Computed values

Within DFT-r2SCAN, Ca$_2$AuIn [P4/mmm] is found to have a worst-axis ρ$_{0λ}$ of 14.9 ×10⁻¹⁶ Ω m². Within r2SCAN+rVV10, BaSn$_2$Sb$_2$ [R-3m] is found to have an ε$_2$ at 0.5 eV excluding the intraband (Drude) term of 5.4, an ε$_2$ at 0.75 eV excluding the intraband (Drude) term of 11, an ε$_2$ at 1 eV excluding the intraband (Drude) term of 13, an ε$_2$ at 1.25 eV excluding the intraband (Drude) term of 14, an ε$_2$ at 1.5 eV excluding the intraband (Drude) term of 17 and an ε$_2$ at 2 eV excluding the intraband (Drude) term of 23. LaCoIrSi$_2$ [I-4m2] was studied in DFT-r2SCAN, where its minimum Co–Si interatomic distance equals 2.35 Å, its minimum Ir–Si interatomic distance equals 2.35 Å and its minimum La–Si interatomic distance equals 3.17 Å. half-Heusler NdPdBi was studied in r2SCAN+rVV10, where its stiffness matrix element C$_{11}$ equals 146 GPa, its stiffness matrix element C$_{12}$ equals 55.1 GPa and its stiffness matrix element C$_{44}$ equals 38.9 GPa. Within DFT-r2SCAN, Ru2VGe [Fm-3m] is found to have a Ru 4d partial density of states at the Fermi level per eV per Ru atom of 0.20, a V 3d partial density of states at the Fermi level per eV per V atom of 2.03, a Ge 4s partial density of states at the Fermi level per eV per Ge atom of 0.061 and a Ge 4p partial density of states at the Fermi level per eV per Ge atom of 0.063. LaCo$_2$GeP [I4mm] was studied in DFT-r2SCAN, where its ⟨q$_{Bader}$⟩(La) equals 1.53 e, its ⟨q$_{Bader}$⟩(Co) equals -0.09 e, its ⟨q$_{Bader}$⟩(Ge) equals -0.46 e and its ⟨q$_{Bader}$⟩(P) equals -0.89 e. ScCu$_4$In [F-43m] was studied in DFT-r2SCAN, where its average Bader volume of Sc equals 11.0 Å3, its average Bader volume of Cu equals 13.9 Å3 and its average Bader volume of In equals 19.7 Å3. Within DFT-r2SCAN, Cu2MgV2O8 [P21/c] is found to have a stiffness matrix element C$_{11}$ of 220 GPa, a stiffness matrix element C$_{12}$ of 76.4 GPa, a stiffness matrix element C$_{13}$ of 67.1 GPa, a stiffness matrix element C$_{22}$ of 149 GPa, a stiffness matrix element C$_{23}$ of 77.3 GPa and a stiffness matrix element C$_{33}$ of 125 GPa.